Calculated properties

When LiFeTi2O6 (R3) is calculated with DFT-PBEsol (remark: not the ground state), the formation enthalpy is -2.5 eV/atom.